Computed values

Calculations on the 180° domain wall on (100) in polar orthorhombic (Pca21) HfO₂ (with the tetragonal pattern kept and the polar layers shifted by half a cell, strained across the polar axis by 0% along a and +1.5% along b) with r2SCAN+rVV10 (remark: not checked against measurements) yield a wall energy of 432.7 mJ/m², a wall-migration barrier for the entire wall advancing one step, each O staying in its own cation tetrahedron of 4.6 mJ/m², a field needed for barrier-free propagation of the wall as a whole at T = 0 K (oxygen stays in the same cation tetrahedron) of 0.64 MV/cm, a polarization jump across the domain wall, O kept within its cation tetrahedron of 103.8 μC cm⁻² and a dilatation normal to the domain wall of 19 pm.

Calculations on the 180° domain wall on (010) in polar orthorhombic (Pca21) ZrO2 (with the tetragonal pattern reversed and the polar layers in register, which is locally Pbca, strained across the polar axis by +3% along a and 0% along b) with DFT (PBEsol) (remark: not checked against measurements) yield a wall energy of 18.1 mJ/m², a coherent wall-motion barrier per step with O passing through the cation plane of 184.0 mJ/m² and a polarization change across the domain wall, with oxygen crossing the cation plane of 139.1 μC cm⁻².

Calculations on the 180° domain wall on (010) in polar orthorhombic (Pca21) Hf₀.₅Zr₀.₅O₂ (with the tetragonal pattern kept and the polar layers in register, cations ordered in planes that alternate along c) with HSE06 on r2SCAN+rVV10 geometries (remark: not checked against measurements) yield a wall energy of 321.3 mJ/m² and a coherent wall-motion barrier per step with O passing through the cation plane of 528.7 mJ/m².